Si(100)-(2×1) surface with one NH2 and one H per dimer (all NH2 on the same side of the dimer row), etch step (*Si)2(*SiH)Si(NH2) + H2O(g) → (*Si)2(*SiH)Si(OH) + NH3(g) (H2O replacing NH2), computational cell spanning 1.18 nm² in the surface plane | HSE06-D3(BJ)//r2SCAN+rVV10 (remark: not checked against measurements) | pre-reaction adsorption energy (negative = favorable): -0.52 eV | relative energy of the separated products (separated reactants = 0): -0.37 eV | energy change on forming the adsorbed products from the separated reactants: -0.55 eV | desorption energy E_des of the volatile product: 0.18 eV
alpha-cristobalite SiO2 (101) surface, single silanol coverage 4.9 /nm², reaction O-MoOCl3* + H2S → O-MoOCl2(SH)* + HCl (co-reactant's ligand exchange; following O-H* + MoOCl4 → O-MoOCl3* + HCl; the grafted Mo is bonded to one O of the surface), cell cross-section 1.63 nm² parallel to the surface | rev-vdW-DF2//r2SCAN+rVV10 (remark: not checked against measurements) | adsorption energy prior to reaction, negative for binding: -0.45 eV | reaction energy after desorption of the gaseous product, relative to the separated reactants: 0.22 eV | reaction energy at the most stable site found, from separated reactants to separated products: 0.17 eV | pre-desorption reaction energy, from separated reactants to adsorbed products: -0.07 eV | desorption energy of the gas-phase product: 0.29 eV